{"formula": "Sc-Ti-In compound Sc2TiIn3", "sg": "#65", "xc": "r2SCAN", "magnetic moment per atom [Bohr magnetons per atom]": 0.12}
{"formula": "NpPd2Ge2", "sg": "I4/mmm", "xc": "r2SCAN", "magnetic moment per atom [Bohr magnetons per atom]": 0.00}
{"formula": "Lu-Fe-Ga compound Lu2FeGa8", "sg": "#123", "xc": "r2SCAN", "magnetic moment per atom [Bohr magnetons per atom]": 0.00}
{"formula": "Zr-Co-Rh compound Zr4Co3Rh", "sg": "#166", "xc": "r2SCAN", "magnetic moment per atom [Bohr magnetons per atom]": 0.48}
{"formula": "KNpTeSe", "sg": "R3m", "xc": "r2SCAN+rVV10", "magnetic moment per atom [Bohr magnetons per atom]": 1.00}
{"formula": "KCrF3", "sg": "P4/mmm", "xc": "r2SCAN+U", "magnetic moment per atom [Bohr magnetons per atom]": 0.00}
{"formula": "Ti6In2P", "sg": "P-62m", "xc": "r2SCAN", "magnetic moment per atom [Bohr magnetons per atom]": 0.00}
{"formula": "Mn2Pd3Sb (manganese palladium antimonide)", "sg": "#164", "xc": "r2SCAN", "magnetic moment per atom [Bohr magnetons per atom]": 0.74}
{"formula": "Tl2CePuSe4 (thallium cerium plutonium selenide)", "sg": "#10", "xc": "r2SCAN+rVV10", "magnetic moment per atom [Bohr magnetons per atom]": 0.75}
{"formula": "Ni3Ti3Te2O16", "sg": "#8", "xc": "r2SCAN+U", "magnetic moment per atom [Bohr magnetons per atom]": 0.17}
{"formula": "Ti2IrGa", "sg": "F-43m", "xc": "r2SCAN", "magnetic moment per atom [Bohr magnetons per atom]": 0.50}
{"formula": "Y3Ru8B6 (yttrium ruthenium boride)", "sg": "#69", "xc": "r2SCAN", "magnetic moment per atom [Bohr magnetons per atom]": 0.05}
{"formula": "La-Mg-Sn compound La3Mg4Sn4", "sg": "#71", "xc": "r2SCAN", "magnetic moment per atom [Bohr magnetons per atom]": 0.06}
{"formula": "Ni2RhS4 (nickel rhodium sulfide)", "sg": "#74", "xc": "r2SCAN", "magnetic moment per atom [Bohr magnetons per atom]": 0.04}
{"formula": "Y-Zn-In compound Y5Zn2In", "sg": "#140", "xc": "r2SCAN", "magnetic moment per atom [Bohr magnetons per atom]": 0.12}
{"formula": "La5In2Sb (lanthanum indium antimonide)", "sg": "#140", "xc": "r2SCAN", "magnetic moment per atom [Bohr magnetons per atom]": 0.06}